A surface Ga atom (bonded to 4 O; 0.3 Å below the adsorbate-free surface's top heavy atom) beside intact adsorbed hexafluoroacetylacetone (enol) on bare β-Ga2O3(010) (coverage 0.73 per nm²) was studied in HSE06 ΔSCF on r2SCAN+rVV10 geometries (remark: its lab check passed, but had no case like this; the surface is metastable, as it has a lower form; its calibration, in a metal, may not carry over; at best metastable, as a reacted form is lower; a bond of the surface opens), where its core-level Ga 2p3/2 binding energy (from the vacuum level of the adsorbate-free surface, calibrated to one measured line) equals 1123.67 eV.

A surface Ga atom (bonded to 3 N, and to I of the adsorbate; 0.2 Å below the adsorbate-free surface's top heavy atom; one of 2 alike) beside intact adsorbed SiH2I2 on clean GaN(101̄0) (θ = 1.01 nm⁻²) was studied in r2SCAN ΔSCF on r2SCAN+rVV10 geometries (remark: its lab check passed, but had no case like this; its calibration, in a metal, may not carry over; at best metastable, as a reacted form is lower), where its core-level Ga 2p3/2 binding energy (from the vacuum level of the adsorbate-free surface, calibrated to one measured line) equals 1122.10 eV.